Crystal  Symmetry  Case  Method  Remark  Formation energy [eV]
BeZn6S4Te3  Cm  neutral Zn vacancy (site 2 of 6), 28-atom cell, from the pure elements  PET-MAD-S 1.6 (machine-learned potential)  -  2.40
Y8NSe3S3  R-3m  neutral Y vacancy (5-fold site), 30-atom cell, from the pure elements  DFT-LDA  doubtful: it includes the strain energy of another functional's geometry  2.30
AgPd6Sb  #123  neutral Sb-on-Ag antisite defect, 32-atom cell, from the pure elements  r2SCAN+rVV10  doubtful: it includes the strain energy of another functional's geometry  -1.68
Pd7B3  #186  neutral Pd vacancy (site 3 of 3), 40-atom cell, Pd-rich  r2SCAN meta-GGA  -  1.42
SrNaAs  #216  neutral Sr vacancy, 24-atom cell, from the pure elements  GGA-PBEsol  -  4.41
Al2CuNi  #8  neutral Ni-on-Al antisite defect (next to 9 Al and 3 Ni), 36-atom cell, from the pure elements  GGA-PBEsol  -  -0.37
Nb4AsP3  #6  neutral P vacancy (site 3 of 6), 32-atom cell, from the pure elements  r2SCAN meta-GGA  -  4.35
SnCa2Se4  #65  neutral Se vacancy (4-fold site), 28-atom cell, from the pure elements  r2SCAN meta-GGA  -  1.63